Li at the Cu(111)/TiN(111) coincidence interface with N-terminated TiN, lowest-energy site, one solute atom per 0.66 nm², 4:3 surface unit cell match, twist angle 30°, TiN strain -2.4% and -2.4% by r2SCAN (remark: an idealized interface, with no sites tried inside the TiN) -> shortest Li-N distance from the solute 1.98 Å, shortest Li-Cu distance from the solute 2.46 Å, shortest Li-Ti distance from the solute 2.67 Å, Bader charge of the Li solute 0.86 e, Voronoi volume of the Li solute 10.9 Å³
the reaction HCl* → Cl* + H* on Al/Rh-terminated RhAl(110) precovered with 8.9 O per nm², 1.01 nm² cell by optB88-vdW//rev-vdW-DF2 (remark: the same calculation in rev-vdW-DF2 missed its lab check on clean surfaces' barriers; the saddle has no imaginary mode on a rigid slab; the surface itself rearranges; may include a further rebuilding of the surface; any barrier to entering the layer is left out) -> energy of the transition state relative to the gas-phase reactant -0.40 eV
α-alumina [R-3c], C–Zr complex (C_{O}–Zr_{Al}), charge 0, spin 1/2, about C1 symmetry, nucleus: O with 4 Al at 1.86 to 1.97 Å, 2.63 Å from the atom with the most spin by r²SCAN on HSE06 geometries (remark: in a test radical the isotropic part was over 25% off the all-electron value) -> isotropic ¹⁷O hyperfine coupling a -24.5 MHz, axial ¹⁷O hyperfine coupling b (A∥ = a + 2b) -5.54 MHz
bare InAs(110), etch step *In + *AsH2 + HF(g) → *In-F + AsH3(g) (HF turning AsH2 into AsH3; once the site has reacted with 2 HF), 1.57 nm² cell by r²SCAN+rVV10 -> change in the cell's outward dipole (after the step, with any gaseous product gone, from the surface before the step) -0.25 e Å
elementary step RuH2(PF3)4* → RuH(PF3)4* + H* at the Al/Ru-terminated (110) surface of RuAl by r²SCAN+rVV10//rev-vdW-DF2 (remark: the same calculation in rev-vdW-DF2 missed its lab check; a pose with a barely broken bond is lower; an earlier saddle may be higher; the slab's lower magnetic state isn't used; further bonds break past the saddle; the top lies below the separated reactants or products) -> activation barrier from the adsorbed reactant -0.08 eV
amorphous ternary oxide containing indium and zinc in a mole ratio of 1 to 1, O atom (bonded to 1 In and 3 Zn; 2.81 Å from the defect) at an O vacancy with one H 4.1 Å away (charge -1; as H on metal; the missing O was bonded to 2 In and 2 Zn; the metals nearest to the vacant site are Zn at 1.6 Å, In at 1.8 Å, In at 2.5 Å, In at 3.1 Å and Zn at 3.3 Å) by LAK on r²SCAN geometries (remark: such values missed their lab check; a learned potential made the glass; metals trap two of the electrons, and in HSE06 such forms are almost never as stable as charge +1) -> quadrupole coupling C_Q of ¹⁷O 1.87 MHz
the aqueous cleavage of the Si-O bond of Si(OSiH3)F2-OSiH3 (a cluster model of SiO2) by water, 2 further explicit waters, in pure water, associative path by LC-ωPBE-D3(BJ)/SMD//B3LYP-D4 (remark: this method missed its lab check; in ωB97M-V/SMD it lies below a neighboring minimum, so is no barrier from that side) -> Gibbs energy of the third transition state relative to the separated reactants (H transfer, 25 °C) 44.4 kJ/mol, Gibbs energy of the fourth transition state relative to the separated reactants (Si-O breaks, 25 °C) 50.0 kJ/mol
Ge(110) with a full layer of H, one on each top Ge atom, etch step Br2(g) → Br (held as an anion, near the surface but with no covalent bond to it) + Br (on the site's own Ge and its neighbour Ge), with the surface's Ge-Ge parted (the first reaction of Br2 near the Ge-Ge back bond of (*Ge)(*GeH)2GeBr), A = 1.36 nm² per surface cell by r²SCAN+rVV10 (remark: not checked against measurements) -> adsorption energy before reaction (negative if bound) -0.39 eV, reaction energy (from the separated reactants to the product) 0.17 eV
gaseous Co(EtCp)(OH)⁺, cation of: (ethylcyclopentadienyl)(hydroxo)cobalt by ωB97M-V//ωB97X-D3(BJ) (remark: a ground state's spin is unsure) -> ground-state spin multiplicity 1
amorphous In-Ga-Zn oxide (In:Ga:Zn = 10:1:1), Zn atom (bonded to 5 O; to 4 O without the defect; 3.19 Å from the defect) at an O vacancy with one H 2.5 Å away (charge -1; as H on metal; the missing O was bonded to 3 In and 1 Ga; the metals nearest to the vacant site are Ga at 1.6 Å, In at 2.1 Å, In at 2.2 Å, In at 2.4 Å and In at 3.6 Å) by r2SCAN (remark: such values missed their lab check; a learned potential made the glass; the structure isn't a minimum in HSE06; metals trap two of the electrons, and in HSE06 such forms are almost never as stable as charge +1) -> quadrupole coupling C_Q of ⁶⁷Zn 24.9 MHz, field-gradient asymmetry η 0.60
Si(111):OH (one OH bound to each first-layer Si), etch step (*Si)3Si(OH) + HF(g) + H2O(g) → (*Si)3SiF + H2O(g) + H2O(g) (HF replacing OH, with H2O as the proton's relay), 1.15 nm² slab model by transition-state theory on RPBE//r²SCAN+rVV10 (remark: r2SCAN+rVV10 missed its lab check on barriers; a higher saddle may lie on the way) -> log10 of the rate constant of crossing the barrier in s⁻¹ (from the adsorbed state, 25 °C) -6.6, log10 of the rate constant of crossing the barrier in s⁻¹ (from the adsorbed state, 250 °C) 1.7, log10 of the rate constant of crossing the barrier in s⁻¹ (from the adsorbed state, 600 °C) 6.1
anatase (titanium dioxide), Ni substituting for Ti (Ni_{Ti}), total spin moment of 1 μB in the -1 charge state and 2 μB in the -2 charge state by r2SCAN (remark: the carrier changes its orbital on the way; such barriers missed their lab check, and real ones can be far lower) -> classical capture barrier from the configuration-coordinate curves (electron capture at charge -1) 0.02 eV, Marcus capture barrier (electron capture at charge -1) 0.02 eV
OH-covered monoclinic HfO2(-111) (2.3 terminal OH nm⁻², 2.3 bridging OH nm⁻²), band of the Hf-O stretch of OH bonded to Hf and Zr (one mode per cell) at the reacting site after the step O-H* + ZrCl4 → O-ZrCl3* + HCl, A_cell = 1.3 nm² by rev-vdW-DF2 (remark: not checked against measurements; the product may have lower forms; less sure, as it couples to atoms that were held) -> infrared intensity (per cell, field normal to the surface) 9.5 km/mol
amorphous In-Ga oxide (In:Ga = 1:2), O atom (bonded to 3 In; 3.36 Å from the defect) at an O vacancy holding one H (charge +1; as H on metal; the missing O was bonded to 1 In and 2 Ga; nearest metals Ga at 1.7 Å, In at 2.0 Å, Ga at 2.6 Å, Ga at 3.3 Å and In at 3.4 Å) by LAK on r²SCAN geometries (remark: such values missed their lab check; a learned potential made the glass) -> quadrupole coupling C_Q of ¹⁷O 4.54 MHz
a single In adatom on bare monoclinic ZrO2(-111) by transition-state theory on PBEsol with r²SCAN+rVV10's prefactor (remark: the same calculation in r2SCAN+rVV10 missed its lab check on barriers) -> rate per path of hopping in the easiest direction (25 °C) 900000 s⁻¹, rate per path of hopping in the easiest direction (100 °C) 1.8e+07 s⁻¹, rate per path of hopping in the easiest direction (250 °C) 5.2e+08 s⁻¹, rate per path of hopping in the easiest direction (400 °C) 3.4e+09 s⁻¹
the gas-phase silylation ZnCl2 + Si2Cl6 → Zn(SiCl3)Cl + SiCl4 by ωB97X-D3(BJ) -> reaction entropy at 298 K and 1 bar 11.6 J/(mol K), zero-point contribution to the reaction enthalpy 0.4 kJ/mol